According to DFT-r2SCAN, Na2Hf9N12 in C2/m has a density ρ of 10.10 g/cm^3, an energy relative to the most stable decomposition products of 61 meV atom⁻¹, an atomization energy per atom of 6.80 eV per atom and a DOS at the Fermi level of 0.16 per eV per atom.
At the r2SCAN+U level, Tl2CoTeO7 in Imma, orthorhombic shows a density ρ of 8.60 g/cm^3, an energy relative to the most stable decomposition products of 27 meV atom⁻¹ and a DOS at the Fermi level of 0.02 per eV per atom.
According to DFT-r2SCAN, LaAu3O6 in C2/c has a density ρ of 9.40 g/cm^3, an energy relative to the most stable decomposition products of -19 meV atom⁻¹ and an atomization energy per atom of 4.26 eV per atom.
At the DFT-r2SCAN level, KGdO2 in R-3m, rhombohedral shows a density ρ of 5.70 g/cm^3, an energy relative to the most stable decomposition products of -153 meV atom⁻¹ and an atomization energy per atom of 5.56 eV per atom. Experimentally, it has a density of 5.73 g/cm³ (α-NaFeO2 type, X-ray density).
According to DFT-r2SCAN, Mn3Co8Si5 in Pm-3m, cubic has a density ρ of 7.47 g/cm^3, an energy relative to the most stable decomposition products of 5 meV atom⁻¹, an atomization energy per atom of 4.89 eV per atom and a DOS at the Fermi level of 0.19 per eV per atom.
According to DFT-r2SCAN, ZrTi2GeSi5 in Cmcm, orthorhombic has a density ρ of 4.83 g/cm^3, an energy relative to the most stable decomposition products of 28 meV atom⁻¹, an atomization energy per atom of 5.25 eV per atom and a DOS at the Fermi level of 0.25 per eV per atom.
At the r2SCAN+U level, SrLaAlVO6 in I-4, tetragonal shows a density ρ of 5.94 g/cm^3.
At the DFT-r2SCAN level, Ba3PtZrSe3S3 in Cc, monoclinic shows a density ρ of 5.48 g/cm^3, an energy relative to the most stable decomposition products of 67 meV atom⁻¹ and an atomization energy per atom of 4.95 eV per atom.
According to DFT-r2SCAN, Mn2Ir3Ga in P4/mmm has a density ρ of 15.03 g/cm^3, an atomization energy per atom of 5.54 eV per atom and a DOS at the Fermi level of 0.53 per eV per atom.
According to DFT-r2SCAN, Be13BCl5F24 in Cm, monoclinic has a density ρ of 2.04 g/cm^3 and an atomization energy per atom of 5.05 eV per atom.
According to DFT-r2SCAN, Cd5Be2O7 in Cc, monoclinic has a density ρ of 6.48 g/cm^3, an energy relative to the most stable decomposition products of 109 meV atom⁻¹ and an atomization energy per atom of 3.98 eV per atom.
At the r2SCAN+rVV10 level, CdGa2Se4 in Pc shows a density ρ of 5.29 g/cm^3, an energy relative to the most stable decomposition products of -14 meV atom⁻¹ and an atomization energy per atom of 3.33 eV per atom. Measurements on CdGa2Se4 (defect chalcopyrite, I-4) find a density of 5.32 g/cm³.
At the r2SCAN+rVV10 level, calcium orthotellurate (Ca3TeO6) in Ia-3, cubic (no spin) shows a density ρ of 4.14 g/cm^3 and an atomization energy per atom of 5.20 eV per atom.
At the r2SCAN+rVV10 level, SrCaHf2O6 in P21/m, monoclinic shows a density ρ of 7.37 g/cm^3, an energy relative to the most stable decomposition products of 11 meV atom⁻¹ and an atomization energy per atom of 7.16 eV per atom.
According to r2SCAN+U, LiMn2FeO6 in C2/m, monoclinic has a density ρ of 4.17 g/cm^3.
According to DFT-r2SCAN, BiAlWO6 in P3 has a density ρ of 7.60 g/cm^3, an energy relative to the most stable decomposition products of 31 meV atom⁻¹ and an atomization energy per atom of 5.76 eV per atom.